Compound  System  Functional  Mean W–C bond distance [angstrom]  Smallest intermolecular F–C separation [angstrom]  Smallest intermolecular F–H separation [angstrom]  Smallest intermolecular O–H separation [angstrom]  Smallest intermolecular W–O separation [angstrom]
solid W(C5H5)(CF3)(CO)3 (CF3 has SMILES F[C-](F)F)  molecular crystal, space group P1, 1 formula unit per primitive cell, hypothetical packing copied from the Mo analogue  rev-vdW-DF2  2.221  2.95  2.39  2.50  4.19